First-principles data

DD-RSH-CAM predicts that Pb incorporated on the Mg sublattice in tetragonal magnesium difluoride has a distance from the Pb atom to its nearest neighbour, F (charge -1) of 2.33 Å, a displacement of the Pb atom from the lattice site (charge -1) of 0.01 Å, a distance from the Pb atom to its nearest neighbour, F (charge -2) of 2.45 Å and a displacement of the Pb atom from the lattice site (charge -2) of 0.66 Å.